First-principles data

Q: What does DFT-PBEsol give for MoP (molybdenum phosphide) [#187] ((0001) biaxial strain, ε = -0.5%)?
A: The density of states within about 0.2 eV of the Fermi energy is 0.373 states/eV per atom, the Fermi-surface average of v_F is 6.460 10⁵ m/s, the elastic strain energy is 0.937 meV atom⁻¹ and the average in-plane stress (tensile positive) is -2.025 GPa.